Calculated properties

reaction Ir(CH2CHCHCH2)(Cp)* + O* → Ir(cyclo[CCHCHCHCH])(CH2CHCHCH2)* + OH* on Ir(100) by optB88-vdW//rev-vdW-DF2 (remark: this method puts whole depositions too far uphill; an adsorbate's ring lies on the surface, and has nearly left its metal) → ΔE of reaction with adsorbates at infinite separation -4.16 eV
the reaction Si2H6* → SiH3SiH2* + H* on Si-terminated MnP-type RhSi(011) (axes b < a < c) precovered with 4.4 CH2CHCH2 per nm², 1.58 nm² cell by rev-vdW-DF2 (remark: not checked against measurements; an adsorbed state may be short-lived; the layer rearranges into a higher form than its reference, and a lower one may exist) → ΔE of reaction with adsorbates at infinite separation -0.95 eV